formula	system	method	result
aqueous [PtCl(OH)4(H2O)]⁻	octahedral, singlet	ωB97M-V/SMD//B3LYP-D4 with no outer waters	Pt–Cl Wiberg bond index 0.44; lowest Pt–hydroxide bond order (Wiberg) 0.46; WBI_max(Pt–OH) 0.61; Pt–OH2 Wiberg bond index 0.27
aqueous species PtCl6²⁻	singlet with an octahedral ligand arrangement	ωB97M-V/SMD//B3LYP-D4 with no outer waters	Pt–Cl Wiberg bond index 0.47